First-principles data

Formula  Method  Remark  Result
amorphous Si29.6B6.8Mg5.9O22.5N35.2  r2SCAN with HSE06's shift  a learned potential made the glass  calculated Tauc gap 5.03 eV; refractive index at 633 nm 1.833
amorphous In-Si-Zn-O (cation ratio In:Si:Zn = 50:30:20)  r2SCAN+rVV10  a learned potential made the glass  density 5.260 g/cm³; Young's modulus 94.8 GPa; mean coordination of the cations 4.83; mean bond length 1.992 Å; formation energy -2.16 eV/atom
amorphous Sn-Zn-Mg-W-O (cation ratio Sn:Zn:Mg:W = 59:25:10:6)  r2SCAN with HSE06's shift  a learned potential made the glass  calculated Tauc gap 2.75 eV; refractive index at 633 nm 2.047
amorphous arsenic-selenium-sulfur (34 at.% As, 23 at.% Se and 43 at.% S)  r2SCAN with HSE06's shift  a learned potential made the glass; this method failed a lab check: Tauc gap, between like materials  calculated Tauc gap 1.91 eV